Simulation summary

| compound | method | remark | effective work function [eV] |
|---|---|---|---|
| crystalline PtTa on amorphous Al2O3 with 2 O/nm² between them | r2SCAN | a learned potential made the glass; this method failed its lab check | 4.447 |